First-principles data

NiRh2F12 (P-1)
functional: r2SCAN+U+rVV10
E_f: -1.7 eV atom⁻¹

orthorhombic Ta2NiSe5 (Cmcm, No. 63)
functional: r2SCAN+rVV10
E_f: -0.8 eV atom⁻¹